First-principles data

| formula | symmetry | system | theory | remark | result |
|---|---|---|---|---|---|
| PtGeTe | P2_13 | - | optB88-vdW | - | ΔH_f -0.38 eV atom⁻¹ |
| MgCd3S2Se2 | R3m | - | AM05 | - | ΔH_f -0.75 eV atom⁻¹ |
| ZnHgSeTe | P3m1 | - | DFT-r2SCAN | - | ΔH_f -0.41 eV atom⁻¹ |
| Ca3Ru2Au | P4/mmm | - | DFT-PBEsol | - | stiffness matrix element C13 35.17 GPa; stiffness matrix element C33 84.56 GPa; stiffness matrix element C44 25.66 GPa; largest single-site spin moment (m_max) 0.905 μ_B; Voigt-Reuss-Hill Poisson ratio ν_VRH 0.316 |
| L21 Ni2SnMg | - | - | DFT-r2SCAN | - | bulk resistivity at room temperature 8.6 μΩ cm |
| ZnSr2O2ClBr | I4mm | - | MACE-MPA-0 (machine-learned potential) | - | G_Hill 23.97 GPa; E_Hill 58.32 GPa; stiffness matrix element C11 100.4 GPa; stiffness matrix element C12 62.11 GPa; stiffness matrix element C13 15.53 GPa; stiffness matrix element C33 23.77 GPa |
| TiSSe | R-3m | - | rVV10 | - | minimum optical phonon frequency ω_min at the Γ point (imaginary modes negative) 25.00 1/cm |
| intermetallic PbSn | P-6m2 | - | DFT-PBEsol | - | V/N 37.8 A^3/atom |
| SnTaAsO6 | P312 | - | DFT-HSE06 | - | calculated minimum vertical band gap 2.892 eV; m_h* (harmonic average over directions) 1.499 mₑ |
| zirconium molybdenum sulfide ZrMoS4 | Cm | - | GFN1-xTB (tight binding) | doubtful: it relaxed to a cell whose proportions differ from the given one's by over 8% | compression modulus 50 GPa |
| intermetallic AuBi | Cmcm | - | DFT-r2SCAN | - | DOS near E_F (about ±0.2 eV) 0.439 states/eV per atom; average band velocity magnitude at E_F 8.025 10⁵ m/s |
| titanium tantalum vanadium nitride TiTa2V3N6 | P3m1 | - | r2SCAN+D3(BJ) | - | DOS near E_F (about ±0.4 eV) 0.316 states/eV per atom |
| zirconium tungsten vanadium nitride ZrWVN2 | Cc | - | DFT-HSE06 | - | calculated VBM–CBM gap 0.00 eV |
| intermetallic RhPdCuAl | F-43m | (111) plane strained biaxially by +2% | PET-OMAD-S (machine-learned potential) | - | V/N 13.4 A^3/atom |
| ordered Zr0.25Ti0.75S2 | R-3m | under an applied pressure of 3 GPa | PBEsol+DMFT | - | maximum dynamically screened moment of a d shell in the paramagnetic state 0.000 μ_B; maximum instantaneous local moment of a d shell 1.442 μ_B |
| lanthanum lutetium oxide LaLu3O6 | R3 | - | DFT-PBEsol | - | V/N 14.2 A^3/atom |